Calculated properties

With DFT (r2SCAN), we obtain for Ni3MgB2 (space group Cccm) a ρ(300 K) of 24.4 μΩ-cm.
With DFT (PBEsol), we obtain for Ni2Nb5B5 (space group Cmcm) a ρ(300 K) of 23.5 μΩ-cm.
Calculations on Al7ZnSc3Ge (space group Cmcm) with DFT (r2SCAN) yield a ρ(300 K) of 17.0 μΩ-cm.
With DFT (r2SCAN), we obtain for Ta2MoTc2 (space group Cmmm) a ρ(300 K) of 5.6 μΩ-cm.
Calculations on BeTiSi (space group P63/mmc) with DFT (r2SCAN) yield a ρ(300 K) of 13.2 μΩ-cm.
With DFT (r2SCAN), we obtain for SrCu2Al2Si (space group Cmmm) a ρ(300 K) of 14.7 μΩ-cm.
With DFT (PBEsol), we obtain for Pd5InAs (space group P4/mmm) a ρ(300 K) of 11.6 μΩ-cm.
With DFT (r2SCAN), we obtain for FeN4 (space group P-1) a ρ(300 K) of 48.7 μΩ-cm.
Calculations on AlHf2C MAX phase (space group P63/mmc) with DFT (r2SCAN) yield a ρ(300 K) of 15.7 μΩ-cm.
With DFT (r2SCAN), we obtain for SnP (space group I4mm) a ρ(300 K) of 8.5 μΩ-cm.
With DFT (r2SCAN), we obtain for Zn4Rb3As4I (space group P4/mmm) a ρ(300 K) of 38.1 μΩ-cm.
Calculations on HoBeB4 (space group Cmmm) with DFT (r2SCAN) yield a ρ(300 K) of 11.8 μΩ-cm.
Calculations on MgAlB4 (space group P6/mmm) with DFT (r2SCAN) yield a ρ(300 K) of 3.8 μΩ-cm.
Calculations on Tc3MoTa3 (space group Cmmm) with DFT (r2SCAN) yield a ρ(300 K) of 5.3 μΩ-cm.
With DFT (r2SCAN), we obtain for Os3WB8 (space group P63/mmc) a ρ(300 K) of 10.6 μΩ-cm.
With DFT (r2SCAN), we obtain for NbTiB4 (space group P6/mmm) a ρ(300 K) of 5.9 μΩ-cm.
With DFT (r2SCAN), we obtain for Be2Hf3C4 (space group R-3m) a ρ(300 K) of 16.3 μΩ-cm.
Calculations on Sc7O8 (space group Fm-3m) with DFT (r2SCAN) yield a ρ(300 K) of 33.5 μΩ-cm.
With DFT (r2SCAN), we obtain for WTaNaKO6 (space group R-3m) a ρ(300 K) of 23.9 μΩ-cm.
With DFT (r2SCAN), we obtain for Zr5RbN6 (space group P-3m1) a ρ(300 K) of 69.5 μΩ-cm.
Calculations on NaLiC12 (space group Immm) with DFT (r2SCAN) yield a ρ(300 K) of 4.8 μΩ-cm.
Calculations on Zr2B2N (space group P-6m2) with DFT (r2SCAN) yield a ρ(300 K) of 26.4 μΩ-cm.
With DFT (r2SCAN), we obtain for Ir7OsSc4Lu4 (space group P-43m) a ρ(300 K) of 3.2 μΩ-cm.
Calculations on Rb2Zn2As2Br (space group I4/mmm) with DFT (PBEsol) yield a ρ(300 K) of 37.2 μΩ-cm.